Computed values

GeSi₉C₂ in Pm, neutral antisite Ge on the C sublattice (site 2 of 2), periodic cell with 24 atoms
functional: PBE
mean density of states in a window of roughly ±0.4 eV centred on E_F: 0.083 states/eV per atom